Calculated properties

In experiments on BaO (NaCl type, Fm-3m), the formation enthalpy is -553.5 kJ/mol (298 K). NiAs-type barium monoxide was studied in PBE+D3(BJ), where its ΔE_f equals -2.57 eV/atom. Within AM05, Y2ScAlO6 [P-6m2] is found to have a harmonic mean of the directional hole effective masses of 1.345 m₀. Ba2SnZrO6 [P4/mmm] was studied in DFT (PBEsol), where its minimum optical phonon frequency ω_min at the Γ point (imaginary modes negative) equals 83.53 cm⁻¹. monoclinic zirconium dioxide [P2_1/c] (+3% biaxial strain in the (001) plane, other dimensions held) was studied in DFT-LDA, where its harmonic mean of the directional hole effective masses equals 2.154 m₀. Within DFT (PBE), a sheet of SnO2 (stannic oxide) (+2% uniaxial strain in its plane, at right angles to a shortest lattice vector) is found to have an electron affinity χ of 5.81 eV. CuPt-ordered In0.5Ga0.5As [R3m] (+2.4% biaxial strain in the (0001) plane) was studied in PET-OMat-S (machine-learned potential), where its volume per atom equals 27.8 Å3/atom. Within PBE+D3(BJ), InCuO [P-42m] (remark: doubtful: it includes the strain energy of another functional's geometry) is found to have a ΔE_f of -0.34 eV/atom. MnSn2 (manganese distannide) [I4/mcm] (-0.75% biaxial strain in the (100) plane) was studied in PET-OMat-S (machine-learned potential), where its energy difference ΔE with respect to the unstrained lattice equals 1.350 meV/atom and its mean in-plane normal stress in the tension-positive convention equals -1.536 GPa. Within HSEsol, a sheet of BiSb3Te6 is found to have an ionisation energy of 5.50 eV. Within DFT (PBEsol), CoAg2Al [P3m1] (spins ferromagnetic) is found to have an average DOS within approximately ±0.4 eV of the Fermi level of 0.696 states/eV per atom, a spin polarization around the Fermi energy of -42.59 % and a maximum local spin moment of 1.244 Bohr magnetons. In2AlSb3 [P3m1] (-2% uniaxial strain along [11-20]) was studied in DFT-LDA, where its volume per atom equals 31.2 Å3/atom. Within DFT (PBEsol), TaNb3As2Bi2 [Cm] (-4.5% biaxial strain in the (010) plane) is found to have a largest Ta–ligand distance in the first coordination shell of 2.840 Å and a perpendicular strain ε_⊥ along the (010) normal of 5.019 %.